Simulation summary

compound & symmetry & case & theory & remark & result \\
\hline
ceria (cerium(IV) oxide) & - & rhenium atom occupying a cerium lattice site (ReCe) & DFT (r2SCAN) & this charge state isn't settled & nearest-neighbour distance dNN of Re (neighbour: O), charge +3 1.77 Å; Re displacement from the ideal lattice site, charge state +3 0.07 Å; nearest-neighbour distance dNN of Re (neighbour: O), charge +2 1.83 Å; Re displacement from the ideal lattice site, charge state +2 0.20 Å; nearest-neighbour distance dNN of Re (neighbour: O), charge +1 1.88 Å; Re displacement from the ideal lattice site, charge state +1 0.13 Å \\
rhombohedral yttrium oxide fluoride & - & rhenium atom occupying an yttrium lattice site (ReY) & hybrid DFT (HSE06) & - & nearest-neighbour distance dNN of Re (neighbour: O), charge +1 1.99 Å; Re displacement from the ideal lattice site, charge state +1 0.25 Å; nearest-neighbour distance dNN of Re (neighbour: O), charge 0 1.95 Å; Re displacement from the ideal lattice site, charge state 0 0.72 Å; nearest-neighbour distance dNN of Re (neighbour: O), charge -1 1.96 Å; Re displacement from the ideal lattice site, charge state -1 1.00 Å \\
YAG (yttrium aluminum garnet) & Ia-3d, cubic & rhenium atom occupying an aluminum lattice site (ReAl), on the 16a site with 6 O neighbours at a mean 1.92 Å & DFT (r2SCAN) & - & nearest-neighbour distance dNN of Re (neighbour: O), charge +1 2.03 Å; Re displacement from the ideal lattice site, charge state +1 0.00 Å; nearest-neighbour distance dNN of Re (neighbour: O), charge 0 2.05 Å; Re displacement from the ideal lattice site, charge state 0 0.00 Å; nearest-neighbour distance dNN of Re (neighbour: O), charge -1 2.09 Å; Re displacement from the ideal lattice site, charge state -1 0.25 Å \\
rhombohedral LaAlO3 & R-3c & Re on Al's site & DFT (r2SCAN) & - & nearest-neighbour distance dNN of Re (neighbour: O), charge +4 1.87 Å; Re displacement from the ideal lattice site, charge state +4 0.00 Å; nearest-neighbour distance dNN of Re (neighbour: O), charge +3 1.88 Å; Re displacement from the ideal lattice site, charge state +3 0.00 Å; nearest-neighbour distance dNN of Re (neighbour: O), charge +2 1.93 Å; Re displacement from the ideal lattice site, charge state +2 0.00 Å \\